Compound	Space group	System	Method	Remark	Result
BiSbTe3	R3m	+1.5% uniaxial strain along [1-100]	PBE+D3	-	total energy per atom referenced to zero strain 1.131 meV per atom; tension-positive uniaxial stress 0.779 GPa
W₂Ti₂SeTe₇	P3m1, #156	-	DFT-r2SCAN	doubtful: it includes the strain energy of another functional's geometry	E_f -0.4 eV atom⁻¹
ordered Mg₀.₅Zn₀.₅O	P3m1, #156	-0.75% biaxial strain parallel to (112̄0)	PET-MAD-S 1.6 (machine-learned potential)	-	total energy per atom referenced to zero strain 0.698 meV per atom; average in-plane stress (σxx + σyy)/2 (tensile > 0) -1.252 GPa
KPd₂O₃	R3̄m, #166	-0.5% biaxial strain parallel to (0001)	PET-OMat-S (machine-learned potential)	-	total energy per atom referenced to zero strain 0.416 meV per atom; average in-plane stress (σxx + σyy)/2 (tensile > 0) -0.772 GPa
YCI	-	nanosheet, +1.5% in-plane uniaxial strain perpendicular to the shortest lattice vector	DFT (LDA)	-	cell length a 3.803 Å; b-axis lattice constant 7.223 Å; mean NN distance 2.228 Å; thickness between the outermost atoms 6.811 Å; shortest C nearest-neighbour distance 1.319 Å; largest C–ligand distance in the first coordination shell 1.319 Å
Sc₃TiN₄	Pm3̄m, #221	-	SevenNet-0 (machine-learned potential)	-	min. optical phonon freq. at Γ (imag. as negative) -109.2 1/cm
AgVF₄	C2/c, #15	-	PBE+U	-	net magnetic moment μ 0.3 μB per atom
InGaP2	Pmn21	-1.5% biaxial strain in the (001) plane	GFN1-xTB (tight binding)	-	cell volume per atom 24 A^3/atom
RbFeCl4	P4/mmm	-	DFT-r2SCAN	-	net magnetic moment μ 0.0 μB per atom
ordered W₀.₂₅Mo₀.₇₅S₂	Pmm2, #25	-	PBE+D3(BJ)	-	largest W–ligand distance in the first coordination shell 2.405 Å
CdInGaSe4	I-4	-1.5% biaxial strain in the (110) plane	HSE06@PBE	-	calculated minimum direct energy gap 1.899 eV
Ca₂BiTaO₆	P4/mmm, #123	-	PET-OMat-S (machine-learned potential)	-	cell volume per atom 15 A^3/atom